Computed values

| compound | space group | system | method | charge-state transition level (0/1−) referenced to the VBM [eV] | charge-state transition level (0/1−) under the CBM [eV] |
|---|---|---|---|---|---|
| boron disulfide | P21/c | substitutional selenium on the sulfur site (Se_S), 4e Wyckoff site, (x, y, z) = (0.39, 0.74, 0.78) | r2SCAN+rVV10 with HSE06 band edges | 3.14 | 0.13 |